DFT results

Formula & Space group & Theory & Result \\
\hline
Ag2CdGeTe3S & Cm & r2SCAN+rVV10 & enthalpy of formation -0.21 eV/atom \\
LiYTe2 & R-3m & DD-r2SCANH with spin-orbit coupling & computed energy band gap 1.71 eV \\